Simulation summary

When SnHfMg₄O₈ in P2/m is calculated with PBE, the mean distance from the Mg site to its 6 nearest neighbours is 2.168 Å. We ran PBE on Zn₆MgO₇ in C2/m and found that its mean distance from the Mg site to its 6 nearest neighbours is 2.136 Å. We ran PBEsol on CdMg3F8 in C2/m and found that its mean distance from the Mg site to its 6 nearest neighbours is 2.008 Å. When MgMnO2 in C2/m is calculated with PBE, the mean distance from the Mg site to its 6 nearest neighbours is 2.131 Å.